Compound  System  Method  Remark  E_seg (best site, relative to the matching site in bulk TiSi2, negative if bound) [eV]
substitutional P on Si sites at the (011) twin boundary in C54 TiSi2  0.88 solute atoms per nm², with a the shortest axis and c the longest  RPBE  not checked against measurements; the solute's site lies off the boundary plane  0.03